Computed values

gaseous MoCl5(thf)⁺, singlet, cation of: pentachloro(tetrahydrofuran)molybdenum by r2SCAN-D4//ωB97X-D3(BJ) → ΔE_elec(triplet − singlet) 0.96 eV
gaseous VCl3(NEt2)⁺, singlet, cation of: trichloro(diethylamido)vanadium by PBE0-D3(BJ)//ωB97X-D3(BJ) (remark: the ion is at best metastable) → ΔE_elec(triplet − singlet) 0.47 eV